Simulation summary

compound & case & functional & remark & result \\
\hline
YSi$_2$ (001) (I4$_1$/amd)/ZnSnAs$_2$ (110) (I-42d) contact & - & r2SCAN+rVV10 with HSE06 band edges & this method failed a lab check: a barrier's change between two metals on one substrate & Schottky barrier height for electrons 0.17 eV; Schottky barrier height for holes 0.47 eV \\
BaAg$_5$ (10-10) (P6/mmm) on a NbTe$_2$ (10-1) (C2/m) substrate & - & r2SCAN+rVV10 & - & ideal work of separation 1.04 J m-2; minimum atom–atom distance between film and substrate 2.91 Å; work function of BaAg$_5$ minus that of NbTe$_2$ -2.26 eV \\
GaAs/In$_{0.125}$Al$_{0.875}$As$_{0.6875}$P$_{0.3125}$ on GaAs(001) & - & HSE06 + spin-orbit coupling & - & conduction band step from GaAs to In$_{0.125}$Al$_{0.875}$As$_{0.6875}$P$_{0.3125}$ 0.066 eV; valence band step from In$_{0.125}$Al$_{0.875}$As$_{0.6875}$P$_{0.3125}$ to GaAs 0.617 eV; computed energy gap of GaAs 1.304 eV; computed energy gap of In$_{0.125}$Al$_{0.875}$As$_{0.6875}$P$_{0.3125}$ 1.988 eV \\
Ti$_2$AlN (0001) (P6$_3$/mmc) on an As$_2$Te$_3$ (100) (C2/m) substrate & - & r2SCAN+rVV10 & - & minimum atom–atom distance between film and substrate 2.47 Å; potential step due to the interface dipole 0.40 eV \\
LaSF (001) (P4/nmm)/ZnFe$_2$O$_4$ (100) (Fd-3m) interface & - & r2SCAN+rVV10 with HSE06 band edges & - & valence band step from ZnFe$_2$O$_4$ to LaSF -0.09 eV; conduction band step from ZnFe$_2$O$_4$ to LaSF -0.62 eV \\
monolayer WSSe (S side down) on NbS2 & - & r2SCAN+rVV10 with HSE06 band edges & this method failed a lab check: a barrier's change between two contacts, against spectra & Schottky barrier height for electrons 1.77 eV; Schottky barrier height for holes 0.16 eV \\
I41/amd Mo2N(001) on P21/m MoTe2(001) & - & r2SCAN+rVV10 & - & ideal work of separation 1.49 J m-2; minimum atom–atom distance between film and substrate 2.67 Å; work function of Mo$_2$N minus that of MoTe$_2$ -1.17 eV \\
InN (11-20) (P6$_3$mc) on an InGaP$_2$ (100) (P-4m2) [zincblende (110)] substrate & - & r2SCAN+rVV10 & - & ideal work of separation 1.44 J m-2; minimum atom–atom distance between film and substrate 1.73 Å; potential step due to the interface dipole -0.39 eV \\
PdSe$_2$/ZrS$_2$ van der Waals heterostructure & - & r2SCAN+rVV10 with HSE06 band edges & - & conduction band step from ZrS$_2$ to PdSe$_2$ 1.181 eV \\
CoSi on Si(001), with segregated P & - & r²SCAN & - & interfacial energy γ 1.34 J m-2 \\
Si$_{0.5}$Ge$_{0.5}$/Si(110) heterostructure with an interfacial Ge or Si atom replaced by Al & 1.19 × 10¹⁴ atoms per square centimeter & HSE & the alloy is an ordered stand-in & interface segregation energy E$_{seg}$ with respect to bulk Si -0.32 eV; E(solute at interface) − E(solute in bulk Si$_{0.5}$Ge$_{0.5}$) 0.04 eV; dopant energy difference (Si$_{0.5}$Ge$_{0.5}$ interior minus Si interior) -0.36 eV \\
HoTl (110) (Pm-3m) on a Gd$_2$Ti$_2$O$_7$ (110) (Fd-3m) substrate & - & r2SCAN+rVV10 & - & minimum atom–atom distance between film and substrate 2.13 Å; potential step due to the interface dipole 1.01 eV \\
Be (0001) (P6$_3$/mmc) on a Pd (111) (Fm-3m) substrate & - & r2SCAN+rVV10 & - & ideal work of separation 4.69 J m-2; minimum atom–atom distance between film and substrate 2.14 Å; work function of Be minus that of Pd 0.07 eV \\
PtS$_2$ (0001) (P-3m1) on an InSe (0001) (R3m) substrate & - & r2SCAN+rVV10 & - & ideal work of separation 0.24 J m-2; minimum atom–atom distance between film and substrate 3.44 Å; potential step due to the interface dipole 0.06 eV \\
Al$_x$Ga$_{1-x}$Sb (x = 0.875)/In$_x$Ga$_{1-x}$As (x = 0.8125) on GaSb(001) & - & HSE06 + spin-orbit coupling & - & conduction band step from Al$_{0.875}$Ga$_{0.125}$Sb to In$_{0.8125}$Ga$_{0.1875}$As -1.340 eV; valence band step from In$_{0.8125}$Ga$_{0.1875}$As to Al$_{0.875}$Ga$_{0.125}$Sb 0.168 eV; computed energy gap of Al$_{0.875}$Ga$_{0.125}$Sb 1.394 eV; computed energy gap of In$_{0.8125}$Ga$_{0.1875}$As 0.221 eV \\
Ga in place of Si at the interface of Ti3SiC2(0001) on 4H-SiC(0001) & 3.05×10¹⁴ per cm² & HSE & a lone dopant may differ; an idealized interface; the same calculation in r2SCAN failed its lab check on Si and Ge & E(X_Si, interior of 4H-SiC) − E(X, main interface site) 1.30 eV; E(Si site, 3rd atomic layer of 4H-SiC) − E(main interface site) 0.31 eV; ΔE for Si-site substitution in atomic layer 1 of 4H-SiC, referenced to the main interface site 0.00 eV; dopant energy on the Si sublattice deep inside Ti$_3$SiC$_2$, relative to the primary interface site -1.34 eV \\
YIn/diamond (110) contact & - & r²SCAN & - & interfacial energy γ 3.31 J m-2 \\
F-43m AgI(100) on I-42d AgInTe2(001), fit 2 & - & r2SCAN+rVV10 with dielectric-dependent hybrid r2SCAN band edges & not checked against measurements & valence band step from AgInTe$_2$ to AgI -0.74 eV; conduction band step from AgInTe$_2$ to AgI 1.30 eV \\
RuAs$_2$ (001) (Pnnm) on a ZnO (10-10) (P6$_3$mc) substrate & - & r2SCAN+rVV10 & - & ideal work of separation 1.68 J m-2; minimum atom–atom distance between film and substrate 1.97 Å; potential step due to the interface dipole 0.27 eV \\
In$_x$Al$_{1-x}$Sb (x = 0.25)/In$_{0.125}$Al$_{0.3125}$Ga$_{0.5625}$Sb on GaSb(001) & - & HSE06 + spin-orbit coupling & - & conduction band step from In$_{0.25}$Al$_{0.75}$Sb to In$_{0.125}$Al$_{0.3125}$Ga$_{0.5625}$Sb -0.188 eV; valence band step from In$_{0.125}$Al$_{0.3125}$Ga$_{0.5625}$Sb to In$_{0.25}$Al$_{0.75}$Sb -0.159 eV; computed energy gap of In$_{0.25}$Al$_{0.75}$Sb 1.262 eV; computed energy gap of In$_{0.125}$Al$_{0.3125}$Ga$_{0.5625}$Sb 0.915 eV \\
K (110) (Im-3m) on a Bi$_2$Al$_4$O$_9$ (001) (Pbam) substrate & - & r2SCAN+rVV10 & - & minimum atom–atom distance between film and substrate 2.51 Å; potential step due to the interface dipole -1.12 eV \\
Mg$_3$P$_2$ (100) (Ia-3) on a BaTiO$_3$ (100) (P4mm) substrate & - & r2SCAN+rVV10 & - & ideal work of separation 0.88 J m-2; minimum atom–atom distance between film and substrate 2.01 Å; potential step due to the interface dipole -0.28 eV \\
Ni$_2$In$_3$/6H-SiC (000-1) contact & - & r²SCAN & - & interfacial energy γ 1.64 J m-2 \\
Pmmn CuTe(001) on Pnma LaLuO3(111) & - & r2SCAN+rVV10 & this method failed a lab check: work of separation & ideal work of separation 0.45 J m-2 \\